DFT results

La3Al2Sn2 (Immm) / r2SCAN+SOC / mean density of states in a window of roughly ±0.2 eV centred on EF: 0.872 states/eV per atom
HfTi3C2N2 (R3m), (11-20)-oriented surface, 4.6-Å-thick slab / DFT (PBEsol) / mean density of states in a window of roughly ±0.2 eV centred on EF: 0.432 states/eV per atom